Calculated properties

the reaction Ru(cymene)(tmm)* → Ru(cyclo[C(CH(CH3)2)CHCHC(CH2)CHCH])(tmm)* + H* on Ru(0001), cymene: p-cymene, tmm: trimethylenemethane / r2SCAN+rVV10//rev-vdW-DF2 (remark: this method puts whole depositions too far uphill) / reaction energy with each species adsorbed separately: -3.60 eV
gaseous MoS⁻, sextet, anion of: molybdenum monosulfide / PBE0-D3(BJ)//ωB97X-D3(BJ) (remark: the quartet is spin-contaminated, so the true gap may differ much) / electronic spin-state splitting E_quartet − E_sextet: 0.60 eV
e + ZrCl2Br → Br + ZrCl2+ + 2e (dissociative ionization, gas phase) / CCSD(T)//ωB97X-D3(BJ) (remark: not checked against measurements) / reaction threshold energy from thermochemistry at 0 K: 11.86 eV
wurtzite-type Al0.83Sc0.17N with charge-balanced vacancy concentrations of 4.17% on the cation sublattice and 4.17% on the N sublattice, zero external stress, random alloy modelled by one Al38Sc8N46 SQS, no domain walls / DFT-PBEsol / stiffness tensor element c11: 282 GPa / stiffness tensor element c12: 129 GPa / stiffness tensor element c13: 107 GPa / stiffness tensor element c33: 189 GPa / stiffness tensor element c44: 90 GPa